Q: What does r2SCAN+rVV10 give for a substitutional Te impurity at the Se site in diarsenic triselenide (No. 12) (4i site, CN = 3 (As), mean d = 2.62 Å)?
A: The Bader charge of the Te atom in charge state 0 is -0.01 e.